Calculated properties

| Compound | Space group | System | Theory | Remark | Result | lab value |
|---|---|---|---|---|---|---|
| FeCu2Al4 | I4/mmm | - | DFT (r2SCAN) | - | calculated band-gap energy 0.00 eV | - |
| Mg$_{2}$LaZnP$_{3}$ | P6$_{3}$/mmc | - | hybrid DFT (HSE06) | - | average volume per atom 22.7 Å^3/atom | - |
| MgHgS$_{2}$ | Cm | - | DFT (PBEsol) | - | directionally averaged hole effective mass (harmonic mean) 1.145 m₀; Voigt–Reuss–Hill shear modulus 21.64 GPa; aggregate Young's modulus Y (VRH) 57.54 GPa; isotropic Poisson ratio (VRH) 0.330; polycrystalline P-wave velocity 3.922 km/s | - |
| MgZn$_{4}$Te$_{5}$ | I$\bar{4}$m2 | - | DFT (LDA) | - | formation energy -0.47 eV/atom | - |
| Pt$_{6}$Ge$_{2}$S | P$\bar{6}$2m | - | DFT (r2SCAN) | - | D$_{calc}$ 15.80 g/cm3; average nearest-neighbour interatomic distance 2.386 Å; unit-cell parameter a 6.917 Å; c-axis length 3.420 Å; average first-shell bond length around the Pt site 2.841 Å | - |
| Pb$_{2}$Si$_{3}$Ge$_{5}$ | R3m | - | DFT (r2SCAN) | - | formation energy 0.20 eV/atom | - |
| RuRh$_{2}$Pd | P4/mmm | - | mBEEF | - | near-Fermi-level density of states (DOS, window half-width ≈ 0.2 eV) 1.030 states/eV per atom; Fermi velocity averaged over the Fermi surface 4.805 10⁵ m/s | - |
| Ga2SSe2 | Imm2 | +1% biaxial strain in the (001) plane | PET-OMat-S (machine-learned potential) | - | strain-induced change in total energy 1.081 meV per atom; mean in-plane normal stress in the tension-positive convention 0.676 GPa | - |
| HfPS | P4/nmm | - | DFT (r2SCAN) | - | D$_{calc}$ 8.040 g/cm3; average nearest-neighbour interatomic distance 2.637 Å; unit-cell parameter a 3.594 Å; c-axis length 7.723 Å; average Hf-site bond length (9 nearest neighbors) 2.704 Å | - |
| GaSiO$_{3}$ | P$\bar{3}$1m | - | hybrid DFT (HSE06) | - | calculated minimum direct band gap 5.442 eV; directionally averaged hole effective mass (harmonic mean) 0.592 m₀ | - |
| WGeSi | C2/c | - | optB88-vdW | - | average volume per atom 14.8 Å^3/atom | - |
| GeSiO4 | Cmmm | -3% biaxial strain in the (001) plane | hybrid DFT (HSE06) | - | calculated minimum direct band gap 5.771 eV | - |
| KTe | Pbam | on the lattice of RbTe | DFT (PBEsol) | without LO-TO splitting | highest optical phonon frequency at Γ 148 1/cm | - |
| Sc$_{2}$HfIr$_{3}$ | P2/m | - | DFT (PBEsol) | - | average volume per atom 16.5 Å^3/atom | - |
| TiPdAu2 | Pmmn | - | DFT (PBEsol) | - | min. optical phonon freq. at Γ (imag. as negative) 65.52 1/cm; electron-phonon coupling parameter 0.208; mean free path of electrons at 300 K 8.314 nm | - |
| AuZn$_{3}$ | Pm$\bar{3}$m | - | PET-OMat-S (machine-learned potential) | - | formation energy -0.13 eV/atom | AuZn3 (Pm-3n): formation enthalpy = -93.8 kJ/mol (298 K) |
| Cd$_{3}$MgSTe$_{3}$ | P3m1 | - | PET-MAD-S 1.6+D3(BJ) (machine-learned potential) | - | K$_{0}$ 43 GPa | - |
| BaIrSiO$_{6}$ | P312 | +1% uniaxial deformation along [11$\bar{2}$0] | optB86b-vdW | - | magnetization M 0.17 Bohr magnetons per atom | - |
| Ba3SrTa2O9 | P-3m1 | - | rVV10 | - | calculated minimum direct band gap 3.595 eV | - |
| Cd$_{3}$Al$_{3}$Sb$_{3}$SO$_{2}$ | Cm | - | MACE-MPA-0 (machine-learned potential) | - | K$_{0}$ 47 GPa | - |
| Bi2TaNbO8 | C2 | - | SevenNet-0 (machine-learned potential) | - | Voigt–Reuss–Hill shear modulus 39.73 GPa; aggregate Young's modulus Y (VRH) 107.5 GPa; highest phonon frequency at q = 0 for the cell used in the calculation 730.8 1/cm; ΔE$_{mix}$ vs. C2/c BiNbO$_{4}$ and C2/c BiTaO$_{4}$ 1.559 meV per atom; isotropic Poisson ratio (VRH) 0.353; polycrystalline P-wave velocity 4.582 km/s | - |
| RhNiAl$_{2}$ | Fm$\bar{3}$m | - | BEEF-vdW | - | average volume per atom 13.0 Å^3/atom | - |
| AlBeSiPN₂ | Cc | - | PET-OMat-S+D3(BJ) (machine-learned potential) | - | average volume per atom 11.2 Å^3/atom | - |
| Sn$_{3}$SiGe$_{4}$ | Pmm2 | under 1.5 GPa pressure | DFT (r2SCAN) | - | average volume per atom 26.2 Å^3/atom | - |
| WOCl$_{4}$ | I4 | (001) in-plane biaxial strain of +1% | hybrid DFT (HSE06) | - | calculated minimum direct band gap 2.663 eV | - |
| Pb$_{3}$Se$_{2}$Te | P2$_{1}$/m | - | hybrid DFT (HSE06) | - | calculated minimum direct band gap 0.955 eV | - |
| Ca6SnO8 | Fm-3m | - | DFT (r2SCAN) | - | unit-cell parameter a 9.549 Å; D$_{calc}$ 3.717 g/cm3; average nearest-neighbour interatomic distance 2.257 Å; smallest first-neighbour distance of oxygen 2.107 Å; longest O–X distance (X = first-shell neighbor) 2.387 Å | - |
| K3AgO2 | Ibam | - | DFT (r2SCAN) | without LO-TO splitting | highest optical phonon frequency at Γ 435 1/cm | - |
| AgAuO2 | Pmmm | - | DFT (LDA) | - | min. optical phonon freq. at Γ (imag. as negative) 73.58 1/cm | - |
| zinc-blende MgSe | F-43m | +2.25% biaxial strain in the (111) plane | G0W0+BSE | - | refractive index at 589 nm including excitonic effects 2.233 | unstrained MgSe (phase not stated): refractive index = 2.44 (at 589 nm) |
| Li$_{2}$PbGeCl$_{6}$ | R3 | - | EV93 | - | directionally averaged hole effective mass (harmonic mean) 3.387 m₀ | - |
| Sb$_{2}$InGaS$_{6}$ | R3 | - | DFT (r2SCAN) | - | formation energy -0.45 eV/atom | - |